N4NbO2TaY2 (space group No. 5) | HSE06 (remark: doubtful: it includes the strain energy of another functional's geometry) | enthalpy of mixing ΔH_mix from the Ima2 end members YTaN2O and YNbN2O: -0.222 meV atom⁻¹